DFT results

Task: estimate the HSE06 result for the (Sn_Si–Au_Si) defect complex in Si (charge 0, spin 1/2, about Cs symmetry, nucleus: Si with 4 Si at 2.35 to 2.37 Å, 2.36 Å from the atom with the most spin, mean of 2 alike) (remark: the isotropic part lacks core polarization).
Answer: principal ²⁹Si hyperfine value (smallest in size) -8.87 MHz, principal ²⁹Si hyperfine value (middle in size) -9.99 MHz and principal ²⁹Si hyperfine value (largest in size) -21.4 MHz

Q: What does HSE06 give for the (N_C–B_C) defect complex in 3C-SiC (3C polytype, charge +1, spin 1/2, about Cs symmetry, nucleus: Si with 4 C at 1.88 to 1.90 Å, 4.76 Å from the atom with the most spin, mean of 2 alike) (remark: the isotropic part lacks core polarization)?
A: The principal ²⁹Si hyperfine value (smallest in size) is 1.00 MHz, the principal ²⁹Si hyperfine value (middle in size) is 1.47 MHz and the principal ²⁹Si hyperfine value (largest in size) is -7.40 MHz.